Simulation summary

Within transition-state theory on rev-vdW-DF2//r2SCAN+rVV10, the reaction O-VO(OiPr)2* + H2O → O-V(OH)2(OiPr)2* (addition across a double bond; following O-H* + VO(OiPr)3 → O-VO(OiPr)2* + iPrOH; the grafted V is bonded to one O of the surface) on α-cristobalite SiO2(101) with 4.9 single silanols per nm² (1.63 nm² cell) (remark: not checked against measurements; a higher saddle may lie on the way) is found to have a log10[k(300 °C)/s⁻¹], starting from the adsorbed state of 3.6 and a log10[k(400 °C)/s⁻¹], starting from the adsorbed state of 4.7.